Task: estimate the transition-state theory on r2SCAN+rVV10 result for MoO2Cl2 adsorbed on a full inhibitor layer of ethanol (bound by EtOH + OH* → C2H5O* + H2O; 3.4 per nm²), less one molecule per cell, on a-SiO2 with a surface OH coverage of 4.1 per nm² (in-plane cell area 1.45 nm²) (remark: not checked against measurements; one patch of a glass that a learned potential made; the slab has a lower form; with estimated vibrations).
Answer: Arrhenius E_des for intact molecular desorption at 400 °C 0.71 eV, log10 of the prefactor of molecular desorption in s⁻¹ at 400 °C 17.4, log10 of the first-order rate constant for molecular desorption in s⁻¹ at 250 °C 10.6, log10 of the first-order rate constant for molecular desorption in s⁻¹ at 400 °C 12.1 and log10 of the first-order rate constant for molecular desorption in s⁻¹ at 550 °C 13.1